Simulation summary

When WMoAsPBr2 (P3m1) (1 + 1 superlattice) is calculated with RPA@r2SCAN, the ΔH_f is -0.17 eV per atom. When tetragonal La2Rh2B2CN (P4mm, tetragonal) (m/n superlattice, m = 1, n = 1) is calculated with PET-OMAD-S (machine-learned potential), the K_0 is 156 GPa. When Mg2SiGeO6 (C2/m) (1 + 1 superlattice) is calculated with r²SCAN, the density is 4.739 g/cm³, the average nearest-neighbor distance is 1.871 Å, the cell length a is 9.210 Å, the b-axis lattice constant is 2.748 Å, the length of lattice vector c is 6.796 Å and the lattice angle β of the conventional cell is 91.41 degrees. When TlRbLi2TeSe (P4mm) (1 + 1 superlattice) is calculated with GGA-PBEsol, the ΔH_f is -0.91 eV per atom. We ran HSE03 on a sheet of NpO2F2 (two layers, parallel, O over F) and found that its magnetic moment is 0.20 Bohr magnetons per atom. When CsNaZn2AsP (P4mm) (1 + 1 superlattice) is calculated with GGA-PBEsol, the harmonic mean of the directional hole effective masses is 0.387 mₑ. We ran MS0 on rhombohedral perovskite KNbO3 and found that its strong optical absorption onset E_onset at 10 μm⁻¹ is 4.026 eV, its reflectance (589 nm) is 15.43 %, its refractive index at 589 nm is 2.294, its extinction coefficient at 589 nm is 0.000, its refractive index at 193 nm is 0.856 and its extinction coefficient at 193 nm is 1.157. As measured, KNbO3 (Amm2) has a refractive index of 2.33 (at 633 nm). When SrCaMg4In2O2 (P4/mmm) (1 + 1 superlattice) is calculated with OFR2 (remark: doubtful: it includes the strain energy of another functional's geometry), the ΔH_f is -1.07 eV per atom. We ran MACE-MPA-0 (machine-learned potential) on monoclinic Ba2SrMgSe4 (P2/m, monoclinic) and found that its Debye characteristic temperature from elastic data is 224.8 K. We ran GGA-PBEsol on sphalerite (ZnS) and found that its electron effective mass is 0.17 mₑ. Experimentally, it has an electron mass of 0.34 m_e (cubic). We ran vdW-DF-cx on cubic TaRu2In (Fm-3m, cubic) and found that its N(E) within ~0.4 eV of E_F is 0.282 states/eV per atom. When L1₂-ordered Pt3Ag is calculated with TM, the N(E) within ~0.4 eV of E_F is 0.874 states/eV per atom. We ran SevenNet-0 (machine-learned potential) on tetragonal K2ZnCdF6 (P4/mmm, tetragonal) (m/n superlattice, m = 1, n = 1) and found that its volume is 16.1 Å^3/atom. When orthorhombic CaMnO2 (Pmmn, orthorhombic) (m/n superlattice, m = 2, n = 2) is calculated with HSE, the calculated E_g is 3.07 eV. We ran r2SCAN+D3(BJ) on a two-dimensional structure of GeP (2L, θ = 180°, P atop Ge) and found that its interlayer binding energy of the bilayer is 0.304 J/m². We ran HSE on Na2SrSe2 (P-3m1) and found that its calculated E_g is 3.33 eV.